Q: What does DFT (PBEsol) give for the neutral Se vacancy (V_Se) in Ag2SbTe2Se (space group Cm, No. 8) (36-atom cell) (remark: doubtful: the average over energy may be far from the value at the Fermi level itself, and can even change the other way)?
A: The electronic density of states near the Fermi level (within about 0.4 eV) is 0.494 states/eV per atom.

Task: estimate the mBEEF result for Mo3VSe7Te (space group P3m1, No. 156).
Answer: electronic density of states near the Fermi level (within about 0.4 eV) 0.188 states/eV per atom, spin polarization ratio near the Fermi energy 24.40 % and largest local spin magnetic moment μ_spin 1.424 μB

Q: What does hybrid DFT (HSE06) give for a neutral Ir interstitial in SrIrIn2Ga2 (space group Pmma) (24-atom cell)?
A: The electronic density of states near the Fermi level (within about 0.4 eV) is 0.136 states/eV per atom.

Task: estimate the DFT (r2SCAN) result for a neutral Sc antisite on the Co site (Sc_Co) in Sc2CoGa (space group P4/mmm, No. 123) (32-atom cell).
Answer: electronic density of states near the Fermi level (within about 0.4 eV) 0.532 states/eV per atom, spin polarization ratio near the Fermi energy 11.85 %, total spin magnetic moment of the cell 5.045 μB and largest local spin magnetic moment μ_spin 1.503 μB

Q: What does r²SCAN+SOC give for La5Sn3I (space group P63/mcm, No. 193)?
A: The electronic density of states near the Fermi level (within about 0.4 eV) is 0.792 states/eV per atom.

Task: estimate the DFT (PBEsol) result for a neutral Ti antisite on the In site (Ti_In) in MgTi4InC2 (space group P-6m2, No. 187) (32-atom cell).
Answer: electronic density of states near the Fermi level (within about 0.4 eV) 0.728 states/eV per atom

Task: estimate the HISS result for Sc4BiSe2 (space group P21/m, No. 11).
Answer: electronic density of states near the Fermi level (within about 0.4 eV) 0.435 states/eV per atom

Task: estimate the hybrid DFT (HSE06) result for In-site Ag (Ag_In) in RuIn2 (space group P4/mmm, No. 123) (1 in 16).
Answer: electronic density of states near the Fermi level (within about 0.4 eV) 0.355 states/eV per atom

Task: estimate the DFT (PBEsol) result for a neutral interstitial H atom (H_i) in Ti2Pt2Pd (space group P4/mbm, No. 127) (30-atom cell).
Answer: electronic density of states near the Fermi level (within about 0.4 eV) 0.733 states/eV per atom

Task: estimate the DFT (r2SCAN) result for the neutral P vacancy (V_P) (next to 1 Au, 1 P and 2 Pd) in Pd3AuP8 (space group R-3, No. 148) (24-atom cell).
Answer: electronic density of states near the Fermi level (within about 0.4 eV) 0.283 states/eV per atom

Task: estimate the SCAN+rVV10 result for Ta2NbW3 (space group Cmmm, No. 65).
Answer: electronic density of states near the Fermi level (within about 0.4 eV) 0.697 states/eV per atom

Task: estimate the r²SCAN+D3(BJ)-ATM result for TiCu7Al5 (space group C2, No. 5).
Answer: electronic density of states near the Fermi level (within about 0.4 eV) 0.334 states/eV per atom

Task: estimate the DFT (PBEsol) result for Nb-site Si (Si_Nb) (next to 5 Au and 9 Nb) in Nb3Au2 (space group I4/mmm, No. 139) (3.7% Si).
Answer: electronic density of states near the Fermi level (within about 0.4 eV) 0.641 states/eV per atom

Task: estimate the r²SCAN-L result for the neutral Ga vacancy (V_Ga) (site 2 of 3) in MgY4Ga3 (space group P4/mmm, No. 123) (32-atom cell).
Answer: electronic density of states near the Fermi level (within about 0.4 eV) 0.686 states/eV per atom

Q: What does DFT (PBEsol) give for Mn substituting for Rh in NbRh (space group P4/mmm) (1 in 16)?
A: The electronic density of states near the Fermi level (within about 0.4 eV) is 0.890 states/eV per atom, the spin polarization ratio near the Fermi energy is -3.87 % and the largest local spin magnetic moment μ_spin is 2.504 μB.

Task: estimate the DFT (r2SCAN) result for a neutral Zr vacancy (12-fold site) in Zr3B4 (space group Immm) (35-atom cell).
Answer: electronic density of states near the Fermi level (within about 0.4 eV) 0.481 states/eV per atom

Task: estimate the DFT (PBEsol) result for a neutral interstitial C atom (C_i) in Ru2Co3NiAl6 (space group Pmmm, No. 47) (24-atom cell).
Answer: electronic density of states near the Fermi level (within about 0.4 eV) 0.457 states/eV per atom, spin polarization ratio near the Fermi energy 1.34 %, total spin magnetic moment of the cell 0.520 μB and largest local spin magnetic moment μ_spin 0.152 μB

Q: What does HISS give for Hf2Pd9Bi (space group P4/mmm, No. 123)?
A: The electronic density of states near the Fermi level (within about 0.4 eV) is 0.279 states/eV per atom.

Q: What does hybrid DFT (HSE06) give for Ge-site As (As_Ge) in ordered Y2Si0.5Ge0.5S (space group I-4m2, No. 119) (1 in 4)?
A: The electronic density of states near the Fermi level (within about 0.4 eV) is 0.121 states/eV per atom.

Q: What does r²SCAN+D3(BJ)-ATM give for a neutral Sn antisite on the Pd site (Sn_Pd) (site 4 of 5) in Pd12Sn3Bi (space group P4/mmm, No. 123) (32-atom cell)?
A: The electronic density of states near the Fermi level (within about 0.4 eV) is 0.444 states/eV per atom.

Task: estimate the hybrid DFT (HSE06) result for SrZrPI (space group R3m) (remark: doubtful: the average over energy may be far from the value at the Fermi level itself, and can even change the other way).
Answer: electronic density of states near the Fermi level (within about 0.4 eV) 0.432 states/eV per atom

Task: estimate the hybrid DFT (HSE06) result for the neutral La vacancy (V_La) in La2Ir3NiP4 (space group P-4m2, No. 115) (40-atom cell).
Answer: electronic density of states near the Fermi level (within about 0.4 eV) 0.364 states/eV per atom

Q: What does DFT (LDA) give for the neutral Al vacancy (V_Al) in Ti4Al3 (space group Cmmm, No. 65) (28-atom cell)?
A: The electronic density of states near the Fermi level (within about 0.4 eV) is 0.821 states/eV per atom.

Task: estimate the DFT (LDA) result for Mo-site Al (Al_Mo) (site 1 of 2) in δ-molybdenum mononitride (space group P63mc, No. 186) (1 in 16).
Answer: electronic density of states near the Fermi level (within about 0.4 eV) 0.433 states/eV per atom